Computed values

Formula, Space group, Functional, Remark, Result
orthorhombic TiMo2Si6(001) slab, "C222, no. 21", r2SCAN, "on the MoSi2 side of (001), nearest to Mo", barrier to splitting adsorbed H2 in r2SCAN 0.31 eV; transition-state energy for splitting H2 in r2SCAN -0.37 eV
tetragonal EuAg5Cd(110) slab, "I-4m2, no. 119", r2SCAN, -, barrier to splitting adsorbed H2 in r2SCAN 0.66 eV; barrier to splitting gaseous H2 in r2SCAN 0.55 eV; energy of H2's fragments side by side in r2SCAN -0.50 eV; transition-state energy for splitting H2 in r2SCAN 0.55 eV; adsorption energy of whole H2 in r2SCAN -0.11 eV